Simulation summary

According to DFT-PBEsol, CaMo2O4 (space group No. 63) has a DOS within ~0.4 eV of E_F of 0.290 states/eV per atom.
According to DFT (r2SCAN), Hf4S2Se5Te (space group No. 156) has a DOS within ~0.4 eV of E_F of 0.136 states/eV per atom.
According to DFT-PBEsol, Zr substituting for V (12-fold site) in V5Se4 (space group I4/m) (1 in 15) has a DOS within ~0.4 eV of E_F of 0.725 states/eV per atom.
According to DFT-PBEsol, TiW2NbO8 (space group No. 35) has a DOS within ~0.4 eV of E_F of 0.379 states/eV per atom.
According to r²SCAN+SOC, the neutral Nb self-interstitial (Nb_i) in ZrNb2Al (space group No. 123) (cell size N_atoms = 32) has a DOS within ~0.4 eV of E_F of 0.748 states/eV per atom.
According to DFT (r2SCAN), a neutral vacant Si site (Va_Si) in ScHf5Si4 (space group No. 83) (cell size N_atoms = 40) has a DOS within ~0.4 eV of E_F of 0.709 states/eV per atom.
According to r²SCAN-L, a neutral Al interstitial in AgAl7 (space group P4/mmm) (32-atom cell) has a DOS within ~0.4 eV of E_F of 0.358 states/eV per atom.
At the WC level, pyrite-type PdS2 (space group Pa-3) shows a DOS within ~0.4 eV of E_F of 0.590 states/eV per atom.
At the hybrid DFT (HSE06) level, a Ni-for-Pd substitution (Ni_Pd) in PdAl5 (space group No. 140) (1 out of 8) shows a DOS within ~0.4 eV of E_F of 0.219 states/eV per atom.
At the DFT-PBEsol level, a Si-for-Ge substitution (Si_Ge) in antiperovskite Ca3GeN (1 out of 8) shows a DOS within ~0.4 eV of E_F of 0.675 states/eV per atom.
At the r²SCAN+SOC level, a neutral Au antisite on the Y site (Au_Y) in YAuIn (space group No. 157) (cell size N_atoms = 27) shows a DOS within ~0.4 eV of E_F of 0.430 states/eV per atom.
According to r²SCAN+D3(BJ), a neutral B interstitial in Ti3Cu (space group Pm-3n) (32-atom cell) has a DOS within ~0.4 eV of E_F of 1.010 states/eV per atom.
According to mBEEF, La2Zn2Al3 (space group No. 63) has a DOS within ~0.4 eV of E_F of 0.521 states/eV per atom.
According to DFT (r2SCAN), a neutral vacant Pt site (Va_Pt) (site 4 of 4) in Ta2Pt9Ag (space group No. 123) (cell size N_atoms = 24) has a DOS within ~0.4 eV of E_F of 0.388 states/eV per atom.
At the DFT (r2SCAN) level, a Co-for-Pd substitution (Co_Pd) (4-fold site) in Y2Pd3RhGe4 (space group No. 21) (1 out of 9) shows a DOS within ~0.4 eV of E_F of 0.472 states/eV per atom.
At the optB88-vdW level, a Zn-for-Ga substitution (Zn_Ga) in Sc3RuGa2Al3 (space group No. 157) (1 out of 6) shows a DOS within ~0.4 eV of E_F of 0.613 states/eV per atom.